Computed values

r2SCAN run on Sm2Ni2In [Cmmm] finished: theoretical density = 8.33 g/cm³, formation energy ΔEcp relative to the most competing phases = -30 meV atom⁻¹, density of states at the Fermi energy = 0.56 per eV per atom
r2SCAN run on triclinic TcPt15PS15 [P1, no. 1] finished: V/N = 17.1 A^3/atom
r2SCAN run on triclinic W11VO33 [P1, no. 1] finished: theoretical density = 7.04 g/cm³, formation energy ΔEcp relative to the most competing phases = 27 meV atom⁻¹, atomization energy per atom = 6.44 eV per atom, density of states at the Fermi energy = 0.19 per eV per atom
r2SCAN run on KDySiO4 [Pnma] finished: bulk modulus K = 110 GPa
r2SCAN+rVV10 run on hexagonal DyCsSeS [P63mc, no. 186] finished: theoretical density = 5.62 g/cm³, formation energy ΔEcp relative to the most competing phases = 4 meV atom⁻¹
r2SCAN with independent particles and HSE06's gap, at long wavelengths run on tetragonal Ga32As8P23N [P-42m, no. 111], gap: HSE06, wavelength: 589, thickness: 500 finished: long-wavelength refractive index (IPA) = 3.03, Δn(ω→0) in the IPA = 0.003
HSE06 run on Cs2LaTh5O11N [Pm] finished: calculated bandgap energy = 2.81 eV
r2SCAN+rVV10 run on tetragonal Cs3SiF7 [P4/mbm, no. 127], face: (0 0 1) finished: contribution of {001} to the surface area of the equilibrium crystal shape (ECS) = 2 %
r2SCAN run on orthorhombic RhSe2 [Pnma, no. 62], (101) surface plane finished: surface energy γ = 0.55 J m-2
r2SCAN+rVV10 run on triclinic BaB38N38 [P-1, no. 2] finished: maximum on-site magnetic moment = 0.23 Bohr magnetons, μ0M = 0.00 T, FM stabilisation energy against the most favourable competing order = -17 meV per magnetic atom
r2SCAN+rVV10 run on triclinic Mo3Li2Te4 [P-1, no. 2], neutral V_Te defect finished: change in net magnetic moment per vacancy = 0.00 Bohr magnetons
r2SCAN+U run on monoclinic Ni3SiO5 [C2/m, no. 12] finished: weighted surface energy γ̄ (Wulff shape) = 0.72 J m-2, percentage of total facet area from the dominant form in the equilibrium morphology = 66 %
the study of doping limits (r2SCAN+rVV10, against HSE06's band edges) run on monoclinic Pb5Na2Cl12 [C2/m, no. 12] finished: p-type doping limit above the VBM = 0.26 eV
r2SCAN run on monoclinic Sn3As2O [Cm, no. 8] finished: bulk modulus K = 40 GPa
r2SCAN run on monoclinic CrPO4 [C2/m, no. 12] finished: theoretical density = 3.90 g/cm³, formation energy ΔEcp relative to the most competing phases = 43 meV atom⁻¹, atomization energy per atom = 5.42 eV per atom
r2SCAN+rVV10 run on tetragonal AgSbSe2 [P4/mmm, no. 123] finished: V/N = 23.2 A^3/atom